Simulation summary

AlN, Pt incorporated on the Al sublattice, charge -1, spin 1, about Cs symmetry, nucleus: Al with 4 N at 1.85 to 1.91 Å, 3.03 Å from the atom with the most spin by r2SCAN on HSE06 geometries (remark: the isotropic part lacks core polarization) -> ²⁷Al isotropic hyperfine coupling constant -4.48 MHz, b(²⁷Al) = (A∥ − A_iso)/2 0.51 MHz
sapphire (Al2O3), La incorporated on the Al sublattice neighboring La incorporated on the Al sublattice, charge +1, spin 1/2, about C1 symmetry, nucleus: Al with 6 O at 1.85 to 1.99 Å, 1.87 Å from the atom with the most spin by PBEsol on HSE06 geometries (remark: the isotropic part lacks core polarization) -> ²⁷Al isotropic hyperfine coupling constant -8.53 MHz, b(²⁷Al) = (A∥ − A_iso)/2 0.55 MHz